Computed values

Within DD-r²SCAN, the nitrogen–vacancy pair in α-germanium (global-minimum configuration found for each charge state) (remark: the spin is unsure) is found to have a relaxation volume at charge -1, Fermi level at the top of the valence band of -32.9 Å3, a ΔV_rel (q = -1, E_F = E_C) of -40.7 Å3, a ∂E^f/∂ε_biax, (001) plane, tensile ε > 0, q = -1, E_F = VBM of 197 meV/%, a minimum ∂E_form/∂ε over orientations, uniaxial tension along [110] with lateral relaxation, charge state -1, Fermi level at E_v of 30 meV/% and a max. dE_f/dε over orientations (uniaxial stress ∥ [110], tensile ε > 0, q = -1, E_F = E_VBM) of 163 meV/%.
near-interface V_O in a Hf0.5Zr0.5O2/SiO2/Si(001) heterostructure (0.6 Å into the amorphous SiO2 from interface 2, the first interface of SiO2 with Hf0.5Zr0.5O2, at a site bonded to 2 Si, Fermi level at the VBM of Si, against O2 molecules) was studied in HISS (remark: one site in one model; not converged with the cell's size; not checked against measurements), where its defect formation energy in charge state +2 equals 6.17 eV.